Computed values

Formula & System & Method & Average bond distance between platinum and ammine nitrogen [Å] & Mean Pt–O(H2O) bond length [Å] & Hydrogen-bond number N$_{HB}$ (donor: solute, acceptor: outer waters) & Number of H-bonds accepted from outer-shell waters \\
\hline
[Pt(NH$_3$)$_3$(H$_2$O)]2+ (solvent: water) & square-planar geometry, singlet state & B3LYP-D4/C-PCM with 12 explicit outer waters & 2.058 & 2.078 & 6 & 1 \\
[Pt(NH$_3$)$_2$(H$_2$O)$_2$]2+ (solvent: water) & square-planar geometry, singlet state & B3LYP-D4/C-PCM with 12 explicit outer waters & 2.034 & 2.080 & 8 & 2 \\